Within r²SCAN, O incorporated on the P sublattice (site 2 of 2) in AuP5Sr8 (space group #82) (1/10 substitution) is found to have a net spin moment of the cell of 1 μB and a largest spin moment on one atom of 0.117 μB. Within r²SCAN, O substituting for C in Y2MnAuC (space group P4/mmm) (1 in 6) is found to have a substitution energy of -4.56 eV. Within HSEsol, Bi2MgZr6 (space group #157) is found to have a density of states within about 0.4 eV of the Fermi level of 0.536 states/eV per atom. O12SeW3 (space group #5) was studied in r²SCAN, where its formation energy equals -1.71 eV per atom. Mo incorporated on the In sublattice in InPd3 (space group #221) (1/8 substitution) was studied in TM (remark: doubtful: it includes the strain energy of another functional's geometry), where its substitution energy equals 0.87 eV. Within vdW-DF3-opt2, the (110) surface of AuSnBi (space group F-43m) (12.1 Å film) (remark: doubtful: it includes the strain energy of another functional's geometry) is found to have a surface energy of 0.57 J/m². A neutral vacancy on the Mo sublattice in Cr4Mo (space group #87) (molybdenum-rich, 25 atoms/cell) was studied in r²SCAN, where its formation energy equals 3.24 eV. The (001) facet of SrZrO3 (strontium zirconium oxide) (space group #15) (8.3 Å thin film) was studied in r²SCAN, where its ionization energy equals 6.07 eV. Neutral H at an interstitial site in AgCaPt4 (space group #216) (vs. pure elements, 24 atoms/cell) was studied in PET-OMat-S (machine-learned potential), where its formation energy equals 0.15 eV. Within SevenNet-l3i5 (machine-learned potential), neutral antisite W on the Ta sublattice in MoTaW4 (space group #164) (vs. pure elements, 36 atoms/cell) is found to have a formation energy of 0.59 eV. Within GGA-PBEsol, GdNiAl (space group P-62m) is found to have a density of states within about 0.2 eV of the Fermi level of 0.795 states/eV per atom, a spin polarisation near the Fermi level of -0.40 %, a shear modulus (Hill average) of 37.73 GPa, a Young's modulus (Hill average) of 100.1 GPa, an elastic constant C11 of 134.7 GPa and an elastic constant C12 of 61.68 GPa. The (110) facet of AlNb2Ru3 (space group #123) (8.8 Å thin film) was studied in MS0 (remark: doubtful: it includes the strain energy of another functional's geometry), where its surface energy equals 2.30 J/m². The (110) facet of SSb2W (space group #12) (15.6 Å thin film) was studied in GGA-PBEsol, where its density of states within about 0.2 eV of the Fermi level equals 0.297 states/eV per atom. Within r²SCAN+SOC, La2Ir2Cu (space group C2/m) is found to have a density of states within about 0.4 eV of the Fermi level of 0.594 states/eV per atom. The (010) facet of Pb4S4SeSn (space group #44) (8.9 Å thin film) was studied in HISS+SOC, where its electron affinity equals 3.67 eV. The (010) surface of BaAgCrTe3 (space group P21/m) (8.5 Å film) was studied in HISS (remark: doubtful: it includes the strain energy of another functional's geometry), where its surface energy equals 0.52 J/m². The (001) facet of RhV4 (space group #12) (7.9 Å thin film) was studied in PET-MAD-S 1.6 (machine-learned potential), where its surface energy equals 2.84 J/m². Cu2Mg3P4Zn2 (space group #164) was studied in TM, where its density of states within about 0.4 eV of the Fermi level equals 0.071 states/eV per atom. Within GGA-PBEsol, Be3HgMgZnTe6 (space group Cm) (remark: doubtful) is found to have an electron effective mass of 0.40 electron masses. Within GGA-PBEsol, the (010) facet of Cd2HgMg2S5 (space group #8) (6.1 Å thin film) is found to have an ionization energy of 5.99 eV. Within rev-vdW-DF2, C7NbZr6 (space group #166) is found to have a density of states within about 0.4 eV of the Fermi level of 0.218 states/eV per atom. CoLi17O18 (space group #160) (two solute atoms far from each other) was studied in Hartree-Fock (remark: doubtful: it includes the strain energy of another functional's geometry), where its interaction energy of the pair (negative for attraction) equals -3.263 eV. Within GGA-PBEsol, Cd incorporated on the Al sublattice in Al2CMo3 (space group #213) (1/8 substitution) is found to have a substitution energy of 0.93 eV. A neutral vacancy on the I sublattice (site 1 of 2) in CoI3 (space group #12) (iodine-rich, 32 atoms/cell) was studied in PET-OMat-S (machine-learned potential) (remark: doubtful: it includes the strain energy of another functional's geometry), where its formation energy equals 1.25 eV.